hexagonal Be [P6_3/mmc], +3.6% shear deformation between [0001] and [11-20] / DFT-PBEsol / λe-ph: 0.178 / electron mean free path at 300 K: 56.67 nm; vs experimental value: unstrained Be (P63/mmc): electron–phonon coupling constant 0.24 (crystalline state)
rhombohedral GePTe3 [R-3] / vdW-DF3-opt2 / lowest optical-branch frequency at the BZ center (negative for an imaginary mode): 51.83 cm⁻¹
tetragonal HfFeNiSi2 [I-4m2] / DFT-r2SCAN / lattice constant a: 3.711 Å / cell parameter along the c axis: 9.627 Å / density ρ: 8.747 g/cm^3 / average nearest-neighbor distance: 2.362 Å / shortest Si–neighbor distance in the first coordination shell: 2.235 Å / maximum first-shell bond length around silicon: 2.323 Å
tetragonal AuCu [I4_1/amd] / DFT-r2SCAN / lattice constant a: 3.799 Å / cell parameter along the c axis: 8.115 Å / density ρ: 14.77 g/cm^3 / average nearest-neighbor distance: 2.686 Å; vs experimental value: AuCu (tetra-auricupride, P4/mmm): density 15.03 g/cm³